Simulation summary

reaction AlH(EtCp)* → AlH* + (EtCp)* on Al/Ru-terminated RuAl(110) / optB88-vdW//rev-vdW-DF2 (remark: this method puts whole depositions too far uphill; an adsorbate's ring lies on the surface, and has nearly left its metal) / reaction energy with each species adsorbed separately -0.02 eV